surface reaction CH3C(CH)(CH3)NH2(ads) + O(ads) → CH3C(C)(CH3)NH2(ads) + OH(ads) on Mo(110); rev-vdW-DF2 (remark: not checked against measurements); surface reaction energy ΔE, each adsorbate in its own cell: 0.58 eV
bare Ru(0001), reaction CoCp2 → C10H9Co* + H* (by C-H scission; CoCp2 = bis(cyclopentadienyl)cobalt), 1.01 nm² cell; optB88-vdW//r2SCAN+rVV10 (remark: not checked against measurements); ΔE_rxn (separated reactants → adsorbed products): -2.18 eV
amorphous HfO2 with 6.7 OH per nm², reaction O-[C3H9Si]* + Hf(OtBu)4 → O-Hf(OtBu)3* + [C3H9Si]OtBu (Hf(OtBu)4 = tetrakis(tert-butoxo)hafnium) at a full inhibitor layer of (dimethylamino)trimethylsilane (bound by SiMe3(NMe2) + H* → SiC3H9* + C2H7N; 2.5 per nm²), less one molecule per cell,, 1.19 nm² cell; optB88-vdW//r2SCAN+rVV10 (remark: not checked against measurements; one patch of a glass that a learned potential made); ΔE_rxn (separated reactants → adsorbed products): -1.12 eV
amorphous SiO2 with 4.1 OH per nm², reaction O-[C5H13O2Si]* + Ru(EtCp)(dmpd) → O-Ru(EtCp)* + [C5H13O2Si]dmpd (Ru(EtCp)(dmpd) = (2,4-dimethylpentadienyl)(ethylcyclopentadienyl)ruthenium) at a full inhibitor layer of trimethoxy(propyl)silane (bound by Si(nPr)(OMe)3 + H* → SiC5H13O2* + CH4O; 2.8 per nm²), less one molecule per cell,, 1.45 nm² cell; r2SCAN+rVV10 (remark: not checked against measurements; one patch of a glass that a learned potential made; the separated products may be too high; the slab has a lower form); reaction energy including product desorption, relative to the separated reactants: 2.81 eV
reaction Mo((CH3)3CN)2(N(CH3)2)2* → Mo((CH3)3CN)2(N(CH3)2)* + N(CH3)2* on Si-terminated tetragonal MoSi2(112); rev-vdW-DF2 (remark: this method puts whole depositions too far uphill); surface reaction energy ΔE, each adsorbate in its own cell: -1.50 eV
the reaction SiOCH3* → CH3O* + Si* on Si-terminated TaSi2(10-12); rev-vdW-DF2 (remark: not checked against measurements); surface reaction energy ΔE, each adsorbate in its own cell: -0.17 eV
amorphous Al2O3 surface with an OH density of 7.2 nm⁻², reaction O-[C4H12NSi]* + HfCl4 → O-HfCl3* + [C4H12NSi]Cl at a full inhibitor layer of bis(dimethylamino)dimethylsilane (bound by SiMe2(NMe2)2 + H* → SiC4H12N* + C2H7N; 1.8 per nm²), 1.11 nm² supercell; rev-vdW-DF2//r2SCAN+rVV10 (remark: not checked against measurements; one patch of a glass that a learned potential made; the separated products may be too high; the slab has a lower form); reaction energy including product desorption, relative to the separated reactants: -0.41 eV
hydrogenated amorphous silicon carbonitride (SiCN:H) with 39% H (modelled as Si36N22C28H54), reaction Si-H + H2 → Si-H + H2 of one molecule with one Si-H bond, at one 1.49 Å bond picked as typical, with the attacked Si bonded to 1 H, 1 N and 2 C, and the leaving H to 1 Si; rev-vdW-DF2 on r2SCAN+rVV10 geometries (remark: the same calculation in r2SCAN+rVV10 missed its lab check on reaction energies; the glass is a bond-switching model; an exchange, so it measures only a rearrangement of the glass); E_products − E_reactants (free molecule and empty glass as reactants, byproduct removed to the gas phase): 0.00 eV
the reaction cyclo[BBB]* → BBB* on Ir(211); optB88-vdW//rev-vdW-DF2 (remark: not checked against measurements); surface reaction energy ΔE, each adsorbate in its own cell: -0.73 eV
a-Si3N4 with 4.3 NH2/nm² and 4.3 NH/nm², reaction C2H7ClNSi* + H* → C2H8ClNSi at a full inhibitor layer of dichlorodimethylsilane (bound by SiMe2Cl2 + H* → SiC2H6Cl* + HCl; 2.6 per nm²), 1.16 nm² supercell; ωB97M-V//r2SCAN+rVV10 (remark: r2SCAN+rVV10 missed its lab check on layers' densities and losses; its edge-sharing tetrahedra may be unusually reactive; one patch of a glass that a learned potential made; the slab has a lower form); E_rxn, separated final state: 3.75 eV
H-covered 4H-SiC(000-1), reaction H* + H* → H2(g) (recombinative desorption) at two neighbouring top atoms (C-H and C-H), 0.98 nm² cell; RPBE//r2SCAN+rVV10 (remark: not checked against measurements); E_rxn to fully separated products: 3.93 eV
amorphous MgSiO3, reaction Mg-O + HF → Mg-F + H-O of one molecule with one Mg-O bond, at one 3.05 Å bond picked as typical, with the attacked Mg bonded to 5 O, and the leaving O to 2 Si at angles of 77° and 149° to the bond; r2SCAN on r2SCAN+rVV10 geometries (remark: the same calculation in r2SCAN+rVV10 missed its lab check on reaction energies; a learned potential made the glass; other bonds change too; the search is unsure in glasses with a metal; the attacked bond doesn't fully break; counted from a lower form of the glass); overall reaction energy from the free gas molecule and guest-free glass to the product (negative if downhill): 0.38 eV
decomposition of adsorbed CH3N(C)CH to adsorbed CH3NC and adsorbed CH on the Rh(111) surface; RPBE//rev-vdW-DF2 (remark: not checked against measurements); surface reaction energy ΔE, each adsorbate in its own cell: -0.84 eV
reaction of adsorbed WO2Cl2 with adsorbed AlH3 to form adsorbed AlH3Cl and WO2Cl on W(110); optB88-vdW//rev-vdW-DF2 (remark: this method puts whole depositions too far uphill; a pose with a barely broken bond is lower); surface reaction energy ΔE, each adsorbate in its own cell: -0.63 eV
SiCl2F2* ⟶ SiClF2* + Cl* at the Si-terminated (011) facet of PtSi (lattice constants b < a < c); rev-vdW-DF2 (remark: not checked against measurements); surface reaction energy ΔE, each adsorbate in its own cell: -1.33 eV